Calculated properties

At the r²SCAN level, a Zn atom (bonded to 3 O at 1.84 to 1.92 Å) in amorphous In-Ga-Zn oxide (In:Ga:Zn = 1:3:6) (defect-free, quenched sample 3) (remark: such values missed their lab check; a learned potential made the glass) shows a ⁶⁷Zn quadrupole coupling constant (C_Q) of 57.6 MHz and an asymmetry parameter η of the electric field gradient tensor of 0.17.

At the optB88-vdW//rev-vdW-DF2 level, W(C2H5)F(a) → W(C2H5)(a) + F(a) on the W(110) facet (remark: the same calculation in rev-vdW-DF2 missed its lab check) shows an intrinsic activation energy of the surface step, from the adsorbed reactant of 1.08 eV.

At the PBE0-D3(BJ)//ωB97X-D3(BJ) level, the gas-phase dissociation Si(NMe2)(OMe)2 → Si(NMe2)(OMe) + OCH3 (remark: not checked against measurements) shows a dissociation energy at 0 K of 2.69 eV.

At the ωB97M-V/SMD//B3LYP-D4 with no outer waters level, [Ta(H2PO2)(OH)4(H2O)] dissolved in water (octahedral, singlet, ligand bound by 1 O; ligand, in any protonation state: hypophosphite) shows a Ta charge in Knizia's intrinsic atomic orbital scheme of 1.99 e, an IAO charge on the H2PO2 ligand of -0.55 e, a mean IAO partial charge on the OH ligands of -0.39 e, a net charge of the inner-sphere water molecule in the intrinsic atomic orbital basis of 0.10 e and a charge of the most positive hydrogen atom in the intrinsic atomic orbital basis of 0.431 e.